{"formula": "GeSi3", "sg": "P-4m2", "case": "interstitial W, an ordered alloy, with the pure elements as reservoirs", "xc": "rev-vdW-DF2 with HSE06 band edges", "remark": "a lower state may be missing; not checked against measurements", "defect formation energy at mid-gap [eV]": 3.50, "favored charge state for the Fermi level at the gap center [e]": 0.00}
{"formula": "clean (110) surface of tungsten", "case": "reaction HfCl4 → HfCl3* + Cl* at a full inhibitor layer of 1,3-dimethylimidazol-2-ylidene (bound by IMe → C5H7N2* + ½ H2; 3.4 per nm²), simulation cell cross-section 1.48 nm²", "xc": "r2SCAN+rVV10", "remark": "not checked against measurements; from a constrained structure, not a true saddle; the inhibitors move aside, over an unknown barrier; the top may be a constrained point on the way into the layer", "apparent barrier (transition state vs. separated reactants) [eV]": -0.23, "TS energy on the inhibited surface relative to that on the uninhibited surface, each at its best site [eV]": 2.79}
{"formula": "tungsten silicide (WSi2)", "sg": "I4/mmm", "case": "Ti solute, chemical-potential range limited by precipitation of the pure elements or by vacancies forming spontaneously, without other compounds as competing phases", "xc": "RPBE on r2SCAN geometries", "remark": "the same calculation in r2SCAN missed its lab check; may not be converged with the cell's size; this route is in doubt", "activation energy for W-vacancy-mediated diffusion at equilibrium under W-rich conditions, referenced to the most stable site [eV]": 9.18, "equilibrium Ea for W-vacancy-assisted diffusion from the ground-state site, Si-rich [eV]": 8.27}
{"formula": "sinoite (Si2N2O)", "case": "O on the N site complexed with an interstitial H atom (O_N–H_i), charge +1, spin 1/2, about C1 symmetry, nucleus: O with 3 Si at 1.77 to 1.80 Å, part of the defect, 2.9 Å from the atom with the most spin", "xc": "r2SCAN on HSE06 geometries", "remark": "this charge is never the stable one", "nuclear quadrupole coupling constant of ¹⁷O [MHz]": 6.35, "spin-up minus spin-down electron count in the atom's Voronoi cell [electrons]": 0.003}
{"formula": "an isolated pair of neutral In and Ir atoms", "case": "lowest electronic state found, positive if the Ir end is positive", "xc": "scalar-relativistic r2SCAN", "dipole at 1.5 Å internuclear separation [D]": -0.19, "dipole at 1.6 Å internuclear separation [D]": -0.87, "dipole at 1.8 Å internuclear separation [D]": -0.86, "dipole at 2 Å internuclear separation [D]": -0.95, "dipole at 2.2 Å internuclear separation [D]": -0.39, "dipole at 2.4 Å internuclear separation [D]": -0.17}
{"formula": "indium gallium zinc oxide (InGaZnO4)", "sg": "P2/m", "case": "Rh replacing Ga (Rh_Ga), ordered cation arrangement, net magnetization 2 μB (q = 0), 1 μB (q = -1)", "xc": "r2SCAN + one-dimensional multiphonon theory with HSE06 coupling", "remark": "one charge would lose its carrier to a band; from an extrapolated curve; other routes probably dominate; such values missed their lab check badly, and real capture can be far faster", "hole capture cross section by direct multiphonon emission at room temperature for the defect in charge state -1 [cm²]": 1.9e-18}
{"formula": "reactant complex of the gas-phase ligand exchange MoCp(CO)2(NO) + AlH3 → MoH(CO)2(NO) + AlH2Cp", "case": "singlet spin state", "xc": "PBE0-D3(BJ)//ωB97X-D3(BJ)", "remark": "not checked against measurements", "relative enthalpy at 298 K (vs. separated reactants) [kJ mol⁻¹]": -56.5}
{"formula": "scandium-doped GaN, hexagonal BN-like polymorph with planarity enforced, 16.7% cation-site doping", "case": "epitaxially strained to the (0001) plane of the wurtzite phase at -3% biaxial strain, single Ga40Sc8N48 SQS", "xc": "r2SCAN+rVV10", "remark": "not checked against measurements", "cell length a [Å]": 3.138, "c-axis lattice constant [Å]": 5.739}